LiInSe2O8 in C2/m, monoclinic was studied in r²SCAN, where its electron effective mass equals 0.52 m_e.